First-principles data

1. Ca4Zr3PbO12 [Im-3m]: DFT (r2SCAN) theoretical density 4.914 g/cm³, average distance from each atom to its closest neighbor 2.224 angstrom, lattice parameter a 8.258 angstrom, mean Ca-site bond distance (CN = 12) 2.920 angstrom
2. rhombohedral Cd2Fe3Si [R-3m, no. 166], +0.8% isotropic strain within the (0001) plane: SevenNet-0 (machine-learned potential) lowest Γ-point phonon frequency excluding acoustic modes (imaginary reported as negative) 91.95 cm-1
3. tetragonal Mg3ZnO4 [I-42m, no. 121]: DFT-LDA atomic volume 11.4 Å³ per atom
4. monoclinic FeAlO4 [P21/c, no. 14], fixed RuAlO4 cell: PBEsol+DMFT max. long-lived d moment (PM state) 2.919 μ_B, instantaneous d-shell moment (maximum over sites) 3.176 μ_B
5. InGaP2 [Cmmm], at 1.5 GPa: N12 atomic volume 23.0 Å³ per atom
6. zinc-blende HgTe, -4.5% isotropic strain within the (001) plane: DFT (r2SCAN) lowest Γ-point phonon frequency excluding acoustic modes (imaginary reported as negative) 102.8 cm-1
7. triclinic AgTlSnCl5F [P1, no. 1]: DFT (r2SCAN) atomic volume 27.4 Å³ per atom
8. monoclinic Ba2CdO3 [C2/c, no. 15]: r²SCAN+D3(BJ) (remark: doubtful: it includes the strain energy of another functional's geometry) formation enthalpy -2.31 eV atom⁻¹